formula; symmetry; case; method; result
CdAu6Li; P4/mmm, #123; -; SevenNet-0 (machine-learned potential); formation energy per atom -0.25 eV atom⁻¹
IrPd3La2Si4; P4mm, #99; -; DFT-PBE; atomic volume 18.4 A^3/atom
PtCo6Fe5; Pmmm, #47; +5.4% shear deformation between [100] and [001]; PET-OMat-S (machine-learned potential); "strain-induced change in total energy 13.46 meV atom⁻¹; shearing stress 6.804 GPa"
Zn4CoO5; P3m1, #156; -; PBE+U; DOS within ~0.4 eV of E_F 0.320 states/eV per atom
Zn3MgCa2O6; R3, #146; (0001) plane strained biaxially by -2%; PBE+D3(BJ); hole effective mass m_h* harmonically averaged over directions 1.819 m0
rutile titanium dioxide; P4_2/mnm, #136; (001) plane strained biaxially by -1%; DFT-PBEsol; (001) out-of-plane strain 0.693 %
HfRh3; Pm-3m; at 20 GPa; PET-OMat-S (machine-learned potential); lowest zone-center optical phonon frequency (negative if imaginary) 153.1 cm-1
Pb2CuS3; P-6; -; DFT (r2SCAN); DOS within ~0.2 eV of E_F 0.751 states/eV per atom